single-layer SnS-type SnGeS2 with upper Ge/S and lower Sn/S atoms, homogeneous ferroelectric switching, lattice constants fixed, s the path length over all atoms by r²SCAN+rVV10 (remark: not checked against measurements) => metal-atom polar displacement along the armchair axis (s = 1.49 Å) -0.31 Å, metal-atom polar displacement along the armchair axis (s = 1.72 Å) -0.47 Å, metal-atom polar displacement along the armchair axis (s = 1.95 Å) -0.58 Å